Calculated properties

formula; method; work of separation [J/m²]; shortest distance across [Å]; contact potential [eV]
Cu(110) (Fm3̄m)/Cu₃Sn(100) (Pmmn) interface; r2SCAN+rVV10; 2.71; 2.41; -0.157